HSE06 on r²SCAN geometries predicts that an O atom (of a hydroxyl; neighbours In at 2.12 Å (which has 5 O), Zn at 2.19 Å (5 O), In at 2.32 Å (5 O); H at 0.967 Å; 0.97 Å from the defect) at interstitial H (charge -1; as a hydroxyl; nearest metals Zn at 2.4 Å, In at 2.7 Å, Zn at 2.8 Å, In at 2.9 Å and In at 2.9 Å) in amorphous InGaZnO₄ with a low mass density of 5.24 g cm⁻³ (remark: such values missed their lab check; a learned potential made the glass; it may ionize in a larger cell; metals trap two of the electrons, and in HSE06 such forms are almost never as stable as charge +1) has a quadrupole coupling C_Q of ¹⁷O of -6.63 MHz and a field-gradient asymmetry η of 0.64.

r2SCAN gives Al₂Ba₃Ge₂ in Immm (r2SCAN structure, axes a < b < c) a mean Fermi velocity of 3.87 ×10⁵ m/s.

LAK + Landauer transport predicts that the (11-25)[1-100] symmetric tilt grain boundary in hcp Hf (remark: the same calculation in r2SCAN missed its lab check; a lower structure may exist; may depend on the cell's size) has a specific resistance of 3.23 fΩ m², a mean electron reflection probability of 63.8 % and a Landauer conductance per area of 0.1974 ×10¹⁵ S/m².

PBEsol on rescaled r²SCAN geometries gives a self-supporting film (orientation (110), thickness 1.13 nm) of aluminium in Fm3̄m (8 atomic layers, 300 K, current along [1-10]) (remark: not checked against measurements) a ballistic conductance per width (Fermi level shifted by -0.2 eV) of 20.7 G₀/nm, a ballistic conductance per width (Fermi level shifted by -0.1 eV) of 20.9 G₀/nm, a ballistic conductance per width (Fermi level shifted by +0.1 eV) of 20.2 G₀/nm and a ballistic conductance per width (Fermi level shifted by +0.2 eV) of 19.5 G₀/nm.

CCSD(T)//ωB97X-D3(BJ) predicts that the vapor-phase ligand metathesis of InF₃ with Al(CH₃)₂Cl giving InClF₂ and Al(CH₃)₂F (remark: not checked against measurements) has a reaction enthalpy at 298 K of -86.8 kJ/mol.

RPBE + defect scattering theory gives off-center O on Si's site in CoSi2 in Fm-3m (remark: not checked against measurements) a residual resistivity in the dilute limit of 18.7 μΩ cm per at.%.

ωB97M-V//r²SCAN+rVV10 predicts that the reaction O-H* + HfCp(NMe2)3 → O-Hf(C5H5)(NMe2)2* + HNMe2 (HfCp(NMe2)3 = (cyclopentadienyl)tris(dimethylamido)hafnium) at a full inhibitor layer of CF3COOH (bound by CF3COOH + OH* → C2O2F3* + H2O; 4.2 per nm²) on amorphous HfO₂ with 6.7 OH/nm² (1.19 nm² cell) (remark: not checked against measurements; an unconfirmed saddle; one patch of a glass that a learned potential made) has a transition-state energy (relative to the separated reactants) of 0.92 eV, an activation barrier (from the adsorbed state) of 1.71 eV and a shift of the transition-state energy by the inhibitor (inhibited less uninhibited surface, each at its best site) of 2.73 eV.

r²SCAN-D4//ωB97X-D3(BJ) predicts that the process BH(NH₂)(g) + e⁻ → B(NH₂)(g) + H⁺(g) + 2e⁻ (remark: not checked against measurements) has a thermochemical threshold energy at 0 K of 16.89 eV.

CCSD(T)//ωB97X-D3(BJ) gives the process TeOCl(g) + e⁻ → TeCl(g) + O⁺(g) + 2e⁻ (remark: not checked against measurements) a thermochemical threshold energy at 0 K of 17.13 eV.

HSE06 + transition-state theory with r²SCAN prefactors predicts that an O vacancy in amorphous Ga-Zn oxide (Ga:Zn = 1:2) (156-atom sample no. 5) (remark: a learned potential made the glass; not checked against measurements) has a log10 of the defect's diffusivity in cm²/s (at 100 °C, Fermi level at the conduction band minimum, with trapping at charge 0) of -26.1, a log10 of the defect's diffusivity in cm²/s (at 200 °C, Fermi level at the conduction band minimum, with trapping at charge 0) of -20.5, a log10 of the defect's diffusivity in cm²/s (at 300 °C, Fermi level at the conduction band minimum, with trapping at charge 0) of -16.8 and a log10 of the defect's diffusivity in cm²/s (at 400 °C, Fermi level at the conduction band minimum, with trapping at charge 0) of -14.2.

harmonic transition-state theory on r²SCAN+rVV10//rev-vdW-DF2 predicts that the reaction CH3CH(CH3)CH3* → CH3CH(CH2)CH3* + H* on Al/Sc-terminated Al3Sc(111) (remark: the same calculation in rev-vdW-DF2 missed its lab check on barriers) has a log10 of the forward rate constant in s⁻¹ (200 °C) of -0.7, a log10 of the forward rate constant in s⁻¹ (300 °C) of 1.5, a log10 of the forward rate constant in s⁻¹ (400 °C) of 3.1, a log10 of the backward rate constant in s⁻¹ (300 °C, per site at unit coverages) of 2.5 and a log10 of the reaction probability per collision from the gas (300 °C) of -10.2.

rev-vdW-DF2 gives W in place of one N atom 0.8 Å below the N-terminated ε-TaN(10-11) surface (W relaxes off the site) (remark: this method missed its lab check on pure metals) a substitution energy (W taken from solid W, N returned to gaseous NH3 minus 3/2 H2) of 3.59 eV.